DFT results

Task: estimate the DFT (LDA) result for Pb2Si (space group Imm2) (-0.75% uniaxial strain along [100]).
Answer: electronic density of states near the Fermi level (within about 0.2 eV) 0.202 states/eV per atom, strain energy E<sub>s</sub> 0.261 meV atom⁻¹ and uniaxial tensile stress (negative in compression) -0.256 GPa

Task: estimate the PBE+D3(BJ) result for rock salt silver monochloride (started as P21/m).
Answer: total energy with respect to the NaCl-type structure 0.10 meV atom⁻¹